DFT (r2SCAN) gives Ta<sub>2</sub>Mo (space group I4/mmm) a bulk modulus B<sub>0</sub> of 223 GPa.
DFT (r2SCAN) predicts that Ag2ZrS3 (space group Cc) has a distance to the convex hull of 56 meV/atom, an E<sub>coh</sub> of 4.29 eV/atom and a ρ of 5.54 g/cm³.